Computed values

## L21 Co2NiGe
PBE results
density of electronic states g(E) within roughly 0.2 eV on either side of the Fermi level: 1.078 states/eV per atom
mean Fermi speed: 2.591 10⁵ m/s
near-E_F spin polarization: -57.48 %
largest single-site spin moment (m_max): 1.173 Bohr magnetons